compound  space group  functional  result
ordered Sn0.375Ge0.25Si0.375  No. 8  GFN1-xTB (tight binding)  G_VRH 20.44 GPa; E_VRH 55.39 GPa; maximum zone-centre phonon frequency ω_max of the modelled cell 376.1 cm^-1; mixing enthalpy with respect to Cm Ge5Si3 and Cm Sn5Si3 -138.3 meV atom⁻¹; Poisson's ratio from the Hill-averaged bulk and shear moduli 0.355; Vickers hardness predicted by an empirical model 3.087 GPa
Mg2RuPtCu4  I4/mmm  SevenNet-l3i5 (machine-learned potential)  G_VRH 50.29 GPa; E_VRH 133.7 GPa; elastic stiffness constant C11 210.6 GPa; elastic stiffness constant C12 73.34 GPa; elastic stiffness constant C13 109.9 GPa; elastic stiffness constant C33 167.8 GPa